First-principles data

Crystal	Symmetry	Case	Method	Mean distance to the nearest neighbour [Å]	Mean distance from the Mg site to its 13 nearest neighbours [Å]
MgAlSi	P4/nmm	on the lattice of NaAlSi	DFT-PBEsol	2.775	3.289